First-principles data

crystal & space group & case & functional & remark & substitution energy E_sub [eV] \\
\hline
tetragonal palladium sulfide & - & Ni substitutional on Pd (Ni(Pd)) (site 3 of 3), substituted fraction x = 1/16 & PET-OMat-S (machine-learned potential) & - & 0.30 \\
InAl4PAs4 & Imm2, orthorhombic & Si substitutional on Al (Si(Al)) (site 2 of 4), substituted fraction x = 1/20 & SOGGA & doubtful: it includes the strain energy of another functional's geometry & 1.30 \\
Mo4Ge3Si5 & P4mm & Ta substituting for Mo (site 4 of 4), 1 in 16 & r²SCAN & - & 0.23 \\
Mg2LaNbN4 & Pmn21, orthorhombic & Pr substitutional on La (Pr(La)), substituted fraction x = 1/4 & GGA-PBEsol & - & 0.21 \\
MgCdSe2 & P3m1, trigonal & As substitutional on Se (As(Se)) (site 5 of 6), substituted fraction x = 1/24 & PET-OMat-S (machine-learned potential) & - & 2.47 \\
Ba2AlTe4 & P21/m, monoclinic & Br substitutional on Te (Br(Te)) (site 1 of 3), substituted fraction x = 1/16 & HSE & doubtful & -0.68 \\
lithium aluminum molybdate & P-1, triclinic & W substitutional on Mo (W(Mo)) (site 1 of 2), substituted fraction x = 1/8 & GGA-PBEsol & doubtful: the cell isn't fully relaxed & -0.64 \\
Cd3ZnS2Te2 & Pm, monoclinic & As substitutional on S (As(S)) (next to 4 Cd), substituted fraction x = 1/8 & LDA & doubtful: it includes the strain energy of another functional's geometry & 2.16 \\